First-principles data

Ni₂RhTe₄ (P-1) was studied in r2SCAN meta-GGA, where its electronic DOS at the Fermi energy equals 0.45 per eV per atom. Within r2SCAN meta-GGA, KLiS₂O₇ (P-1) is found to have a r2SCAN band gap without spin-orbit coupling of 6.51 eV. Within r2SCAN meta-GGA, Y₃Zn₉Ge₂ (Immm) is found to have a real part of the dielectric function at 633 nm of -0.92 and an ε″(633 nm) of 23. Hf₂TiAu (P4/mmm) was studied in r2SCAN meta-GGA, where its (ρλ)_max (worst transport axis) equals 21.4 ×10⁻¹⁶ Ω m². Within r²SCAN+rVV10, C14H12BBrF4O2 (P-1) is found to have a formation enthalpy of -0.53 eV/atom. Within r2SCAN meta-GGA, ZrCo₄Al (F-43m) is found to have a magnetization M of 0.90 μ_B/atom. Within r2SCAN meta-GGA, Sr₂NiRuZn₆ (R-3m) (remark: metallic, and in good metals electrons carry most of the heat) is found to have a B/G ratio of 2.62, a vl of 4.13 km s⁻¹, a shear wave velocity of 2.07 km s⁻¹, a mean sound velocity vm of 2.33 km s⁻¹, a Debye temperature θD of 254 K and a minimum lattice thermal conductivity κ_min of 0.62 W/(m K). Nb₁₄AlSn (P4/mmm) was studied in r2SCAN meta-GGA, where its zz component of the Al electric-field-gradient tensor in its principal axis system equals -0.17 ×10²¹ V/m², its quadrupole asymmetry parameter for aluminum equals 0.00, its Al quadrupolar coupling magnitude equals 0.598 MHz, its highest NQR transition frequency for Al equals 0.179 MHz, its zz component of the Sn electric-field-gradient tensor in its principal axis system equals -0.05 ×10²¹ V/m² and its quadrupole asymmetry parameter for tin equals 0.00.